At the r2SCAN+rVV10 level, SiTeO5 (Pnma) shows a calculated least direct gap of 2.67 eV.
According to DFT-r2SCAN, TiY2BaO6 (R3) has a density of 5.56 g/cm³ and a cohesive energy of 6.73 eV/atom.
At the r2SCAN+U level, GaFe3O6 (Pna2_1) shows a largest atomic moment of 3.91 μB, a magnetisation of 0.55 T and a lead of parallel spins over the best other order of -172 meV per magnetic atom.
At the DFT-r2SCAN level, B2 NiAl (Pm-3m) shows a shear modulus of 84.3 GPa and a Young's modulus of 218 GPa. Experimentally, it has a shear modulus of 71.5 GPa (B2, 298 K) and a Young's modulus of 206 GPa (B2).
At the the RPA on formation and cohesion (on r2SCAN's orbitals) level, Be2Y2SiO7 (P-42_1m) shows a formation energy by the RPA of -3.50 eV per atom and a cohesive energy by the RPA of 6.55 eV per atom.
According to r2SCAN+DMFT at 600 K with a fixed double counting, paramagnetic, GaV3Mo16S32 (P-43m) (double counting: fixed, bands: r2scan, kelvin: 600) has a paramagnet's gap by DMFT of 0.0 eV, a paramagnet's largest lasting local moment along one axis by DMFT of 2.08 μB and a largest instantaneous local moment along one axis by DMFT of 2.40 μB.
At the DFT-HSE06 level, ThNiBa2O6 (P6_3/mmc) shows a calculated least direct gap of 3.22 eV.
According to DFT-r2SCAN, Sn3InAuCs4 (Cc) has a density of 5.08 g/cm³, an energy above competing phases of -5 meV/atom and a cohesive energy of 2.43 eV/atom.
At the DFT-r2SCAN level, TiCu2O4 (P2/m) shows a volume of 10.7 Å³ per atom.
According to r2SCAN+rVV10, the (001) surface of CrSI (Pmmn) has an ionization energy of 5.86 eV.
At the DFT-r2SCAN level, Ga3CuO5 (P-3m1) shows a formation energy of -1.79 eV per atom.
According to r2SCAN+rVV10, RuRh2Te6 (C2/m) has a volume of 23.6 Å³ per atom.